DFT results

MACE-MPA-0 (machine-learned potential) gives tetragonal NaLiSrSiO₄ [I4̄] a volume of 12.5 Å³/atom.

DFT-PBEsol predicts that orthorhombic Ni₅Al₃ [Cmmm] (biaxially strained by +2% in the (100) plane) (remark: without LO-TO splitting) has a highest zone-center phonon frequency of 402 cm-1.